Computed values

Q: What does r2SCAN give for a Zn atom (bonded to 4 O; 3.84 Å from the defect) at an O vacancy holding one H (charge -1; as H on metal; the missing O was bonded to 1 In and 2 Zn; nearest metals Zn at 1.9 Å, In at 2.2 Å, Zn at 2.4 Å, Ga at 3.0 Å and Zn at 3.5 Å) in amorphous InGaZnO₄ (a-InGaZnO₄) (remark: not checked against measurements; a learned potential made the glass; metals trap two of the electrons, and in HSE06 such forms are almost never as stable as charge +1; without the cell's charged background, about 0.2 eV higher per unit of positive charge; with the core hole its sign may differ)?
A: The initial-state Zn 1s binding-energy shift (relative to its element's mean in the defect-free film) is 0.14 eV and the initial-state Zn 1s binding-energy shift (relative to the same atom without the defect) is 0.08 eV.